Simulation summary

According to DFT (PBE), Ta₃Nb₃Si₄ in Amm2, #38 (under biaxial strain of -0.8% in the (001) plane) has a cell parameter a of 3.492 Å, a cell length b of 9.454 Å, a unit-cell edge length c of 9.572 Å, a ρ of 9.814 g/cm3, an average nearest-neighbor distance ⟨dNN⟩ of 2.541 Å and a minimum distance from Ta to its nearest neighbors of 2.586 Å.